Computed values

| compound | space group | method | result |
|---|---|---|---|
| intermetallic Mg3Ag4In | P4/mmm, tetragonal | r2SCAN | imaginary part of the dielectric constant due to interband transitions at 3 eV 8.3; imaginary part of the dielectric constant due to interband transitions at 5 eV 2.0 |
| PtAg4Zn5 | P4/mmm | r2SCAN | imaginary part of the dielectric constant due to interband transitions at 0.5 eV 69; imaginary part of the dielectric constant due to interband transitions at 0.75 eV 24; imaginary part of the dielectric constant due to interband transitions at 1 eV 15; imaginary part of the dielectric constant due to interband transitions at 1.25 eV 10; imaginary part of the dielectric constant due to interband transitions at 1.5 eV 6.7; imaginary part of the dielectric constant due to interband transitions at 2 eV 8.6 |
| ZrIr2Pd | P4/mmm | r2SCAN | imaginary part of the dielectric constant due to interband transitions at 3 eV 29; imaginary part of the dielectric constant due to interband transitions at 5 eV 12 |
| intermetallic BaCuSn2 | Cmcm, orthorhombic | r2SCAN | imaginary part of the dielectric constant due to interband transitions at 0.5 eV 38; imaginary part of the dielectric constant due to interband transitions at 0.75 eV 19; imaginary part of the dielectric constant due to interband transitions at 1 eV 16; imaginary part of the dielectric constant due to interband transitions at 1.25 eV 15; imaginary part of the dielectric constant due to interband transitions at 1.5 eV 15; imaginary part of the dielectric constant due to interband transitions at 2 eV 15 |
| MAX-phase V2GaC | - | r2SCAN | imaginary part of the dielectric constant due to interband transitions at 0.5 eV 40; imaginary part of the dielectric constant due to interband transitions at 0.75 eV 26; imaginary part of the dielectric constant due to interband transitions at 1 eV 28; imaginary part of the dielectric constant due to interband transitions at 1.25 eV 18; imaginary part of the dielectric constant due to interband transitions at 1.5 eV 16; imaginary part of the dielectric constant due to interband transitions at 2 eV 18 |
| intermetallic Au2NbAl | P4/mmm, tetragonal | r2SCAN | imaginary part of the dielectric constant due to interband transitions at 0.5 eV 43; imaginary part of the dielectric constant due to interband transitions at 0.75 eV 34; imaginary part of the dielectric constant due to interband transitions at 1 eV 17; imaginary part of the dielectric constant due to interband transitions at 1.25 eV 12; imaginary part of the dielectric constant due to interband transitions at 1.5 eV 13; imaginary part of the dielectric constant due to interband transitions at 2 eV 17 |
| intermetallic La2Ag3ZnGa4 | P-4m2, tetragonal | r2SCAN | imaginary part of the dielectric constant due to interband transitions at 3 eV 10; imaginary part of the dielectric constant due to interband transitions at 5 eV 7.0 |
| CuScTiS4 (copper scandium titanium sulfide) | Imma, orthorhombic | r2SCAN | imaginary part of the dielectric constant due to interband transitions at 0.5 eV 5.5; imaginary part of the dielectric constant due to interband transitions at 0.75 eV 4.5; imaginary part of the dielectric constant due to interband transitions at 1 eV 5.7; imaginary part of the dielectric constant due to interband transitions at 1.25 eV 8.5; imaginary part of the dielectric constant due to interband transitions at 1.5 eV 13; imaginary part of the dielectric constant due to interband transitions at 2 eV 12 |
| intermetallic Ba2Au6ZnGa | R-3m, rhombohedral | r2SCAN | imaginary part of the dielectric constant due to interband transitions at 3 eV 6.1; imaginary part of the dielectric constant due to interband transitions at 5 eV 4.9 |
| L12-ordered CoPd3 | - | r2SCAN | imaginary part of the dielectric constant due to interband transitions at 0.5 eV 35; imaginary part of the dielectric constant due to interband transitions at 0.75 eV 26; imaginary part of the dielectric constant due to interband transitions at 1 eV 41; imaginary part of the dielectric constant due to interband transitions at 1.25 eV 41; imaginary part of the dielectric constant due to interband transitions at 1.5 eV 34; imaginary part of the dielectric constant due to interband transitions at 2 eV 21 |
| Mg6Rh5Sn | Immm | r2SCAN | imaginary part of the dielectric constant due to interband transitions at 0.5 eV 64; imaginary part of the dielectric constant due to interband transitions at 0.75 eV 48; imaginary part of the dielectric constant due to interband transitions at 1 eV 45; imaginary part of the dielectric constant due to interband transitions at 1.25 eV 40; imaginary part of the dielectric constant due to interband transitions at 1.5 eV 29; imaginary part of the dielectric constant due to interband transitions at 2 eV 16 |
| intermetallic Nb2FeAu | P4/mmm, tetragonal | r2SCAN | imaginary part of the dielectric constant due to interband transitions at 0.5 eV 129; imaginary part of the dielectric constant due to interband transitions at 0.75 eV 85; imaginary part of the dielectric constant due to interband transitions at 1 eV 54; imaginary part of the dielectric constant due to interband transitions at 1.25 eV 38; imaginary part of the dielectric constant due to interband transitions at 1.5 eV 34; imaginary part of the dielectric constant due to interband transitions at 2 eV 23 |
| CaMg2Au2In2 | R-3m | r2SCAN | imaginary part of the dielectric constant due to interband transitions at 0.5 eV 62; imaginary part of the dielectric constant due to interband transitions at 0.75 eV 51; imaginary part of the dielectric constant due to interband transitions at 1 eV 26; imaginary part of the dielectric constant due to interband transitions at 1.25 eV 19; imaginary part of the dielectric constant due to interband transitions at 1.5 eV 12; imaginary part of the dielectric constant due to interband transitions at 2 eV 8.0 |
| intermetallic NbNiPt2 | Pmmn, orthorhombic | r2SCAN | imaginary part of the dielectric constant due to interband transitions at 3 eV 30; imaginary part of the dielectric constant due to interband transitions at 5 eV 11 |
| HfCo4Ga | F-43m | r2SCAN | imaginary part of the dielectric constant due to interband transitions at 3 eV 18; imaginary part of the dielectric constant due to interband transitions at 5 eV 10 |
| SrMn4F12 (strontium manganese fluoride) | Im-3m, cubic | r²SCAN+U | imaginary part of the dielectric constant due to interband transitions at 0.5 eV 5.6; imaginary part of the dielectric constant due to interband transitions at 0.75 eV 3.8; imaginary part of the dielectric constant due to interband transitions at 1 eV 2.3; imaginary part of the dielectric constant due to interband transitions at 1.25 eV 1.0; imaginary part of the dielectric constant due to interband transitions at 1.5 eV 0.71; imaginary part of the dielectric constant due to interband transitions at 2 eV 0.12 |
| Rh4GeAs3 | Pm, monoclinic | r2SCAN | imaginary part of the dielectric constant due to interband transitions at 3 eV 17; imaginary part of the dielectric constant due to interband transitions at 5 eV 13 |
| NiAl | R-3 | r2SCAN | imaginary part of the dielectric constant due to interband transitions at 0.5 eV 50; imaginary part of the dielectric constant due to interband transitions at 0.75 eV 53; imaginary part of the dielectric constant due to interband transitions at 1 eV 44; imaginary part of the dielectric constant due to interband transitions at 1.25 eV 31; imaginary part of the dielectric constant due to interband transitions at 1.5 eV 24; imaginary part of the dielectric constant due to interband transitions at 2 eV 15 |
| intermetallic Ba2Ag3In5 | P-4m2, tetragonal | r2SCAN | imaginary part of the dielectric constant due to interband transitions at 0.5 eV 50; imaginary part of the dielectric constant due to interband transitions at 0.75 eV 35; imaginary part of the dielectric constant due to interband transitions at 1 eV 31; imaginary part of the dielectric constant due to interband transitions at 1.25 eV 28; imaginary part of the dielectric constant due to interband transitions at 1.5 eV 31; imaginary part of the dielectric constant due to interband transitions at 2 eV 17 |
| intermetallic Ba2Rh3Sn | R-3m, rhombohedral | r2SCAN | imaginary part of the dielectric constant due to interband transitions at 0.5 eV 30; imaginary part of the dielectric constant due to interband transitions at 0.75 eV 27; imaginary part of the dielectric constant due to interband transitions at 1 eV 22; imaginary part of the dielectric constant due to interband transitions at 1.25 eV 29; imaginary part of the dielectric constant due to interband transitions at 1.5 eV 31; imaginary part of the dielectric constant due to interband transitions at 2 eV 18 |
| Sc3Cu2In | P4/mmm | r2SCAN | imaginary part of the dielectric constant due to interband transitions at 0.5 eV 36; imaginary part of the dielectric constant due to interband transitions at 0.75 eV 15; imaginary part of the dielectric constant due to interband transitions at 1 eV 11; imaginary part of the dielectric constant due to interband transitions at 1.25 eV 15; imaginary part of the dielectric constant due to interband transitions at 1.5 eV 15; imaginary part of the dielectric constant due to interband transitions at 2 eV 13 |
| Ta3C2 (tantalum carbide) | P-3m1, trigonal | r2SCAN | imaginary part of the dielectric constant due to interband transitions at 0.5 eV 32; imaginary part of the dielectric constant due to interband transitions at 0.75 eV 45; imaginary part of the dielectric constant due to interband transitions at 1 eV 37; imaginary part of the dielectric constant due to interband transitions at 1.25 eV 26; imaginary part of the dielectric constant due to interband transitions at 1.5 eV 26; imaginary part of the dielectric constant due to interband transitions at 2 eV 20 |
| intermetallic CaLaY2In4 | R-3m, rhombohedral | r2SCAN | imaginary part of the dielectric constant due to interband transitions at 0.5 eV 35; imaginary part of the dielectric constant due to interband transitions at 0.75 eV 27; imaginary part of the dielectric constant due to interband transitions at 1 eV 26; imaginary part of the dielectric constant due to interband transitions at 1.25 eV 29; imaginary part of the dielectric constant due to interband transitions at 1.5 eV 30; imaginary part of the dielectric constant due to interband transitions at 2 eV 26 |
| intermetallic Zr6Ir7Ga16 | Fm-3m, cubic | r2SCAN | imaginary part of the dielectric constant due to interband transitions at 0.5 eV 58; imaginary part of the dielectric constant due to interband transitions at 0.75 eV 32; imaginary part of the dielectric constant due to interband transitions at 1 eV 26; imaginary part of the dielectric constant due to interband transitions at 1.25 eV 20; imaginary part of the dielectric constant due to interband transitions at 1.5 eV 20; imaginary part of the dielectric constant due to interband transitions at 2 eV 22 |
| TiWAs4 (titanium tungsten arsenide) | Cm, monoclinic | r2SCAN | imaginary part of the dielectric constant due to interband transitions at 0.5 eV 24; imaginary part of the dielectric constant due to interband transitions at 0.75 eV 17; imaginary part of the dielectric constant due to interband transitions at 1 eV 15; imaginary part of the dielectric constant due to interband transitions at 1.25 eV 16; imaginary part of the dielectric constant due to interband transitions at 1.5 eV 19; imaginary part of the dielectric constant due to interband transitions at 2 eV 23 |
| intermetallic Zr3Pd2Al7 | R-3m, rhombohedral | r2SCAN | imaginary part of the dielectric constant due to interband transitions at 0.5 eV 41; imaginary part of the dielectric constant due to interband transitions at 0.75 eV 35; imaginary part of the dielectric constant due to interband transitions at 1 eV 25; imaginary part of the dielectric constant due to interband transitions at 1.25 eV 28; imaginary part of the dielectric constant due to interband transitions at 1.5 eV 28; imaginary part of the dielectric constant due to interband transitions at 2 eV 23 |
| intermetallic HfTiMnFe | F-43m, cubic | r2SCAN | imaginary part of the dielectric constant due to interband transitions at 3 eV 14; imaginary part of the dielectric constant due to interband transitions at 5 eV 14 |
| intermetallic LaPtCuAl5 | Imm2, orthorhombic | r2SCAN | imaginary part of the dielectric constant due to interband transitions at 0.5 eV 47; imaginary part of the dielectric constant due to interband transitions at 0.75 eV 29; imaginary part of the dielectric constant due to interband transitions at 1 eV 27; imaginary part of the dielectric constant due to interband transitions at 1.25 eV 26; imaginary part of the dielectric constant due to interband transitions at 1.5 eV 27; imaginary part of the dielectric constant due to interband transitions at 2 eV 29 |
| Mg2Pd3Au4 | C2/m | r2SCAN | imaginary part of the dielectric constant due to interband transitions at 3 eV 9.5; imaginary part of the dielectric constant due to interband transitions at 5 eV 5.1 |
| intermetallic Sr2Zn5Al3 | P-4m2, tetragonal | r2SCAN | imaginary part of the dielectric constant due to interband transitions at 0.5 eV 67; imaginary part of the dielectric constant due to interband transitions at 0.75 eV 42; imaginary part of the dielectric constant due to interband transitions at 1 eV 27; imaginary part of the dielectric constant due to interband transitions at 1.25 eV 16; imaginary part of the dielectric constant due to interband transitions at 1.5 eV 18; imaginary part of the dielectric constant due to interband transitions at 2 eV 21 |
| SrAg3Mn4O12 (strontium silver manganese oxide) | Im-3, cubic | r²SCAN+U | imaginary part of the dielectric constant due to interband transitions at 3 eV 7.6; imaginary part of the dielectric constant due to interband transitions at 5 eV 4.1 |
| GaAlBi2 | I-42d | r²SCAN+rVV10 | imaginary part of the dielectric constant due to interband transitions at 3 eV 14; imaginary part of the dielectric constant due to interband transitions at 5 eV 11 |